When trigonal Al6AsN2P3 (P3m1) is calculated with PBEsol, the mean atomic volume is 17.2 Å³ per atom.
We ran r2SCAN on monoclinic Cs2Rb2SeTe (C2/c) (Imma ordered phase) and found that its mean atomic volume is 51.2 Å³ per atom.
When HfOBr2 (R3m) (at 0.5 GPa) is calculated with HSE06+D3, the mean atomic volume is 20.3 Å³ per atom.
When orthorhombic CaPbSn2Te4 (Imma) (Imma ordering, 62% unlike pairs) is calculated with HSE06, the mean atomic volume is 33.1 Å³ per atom.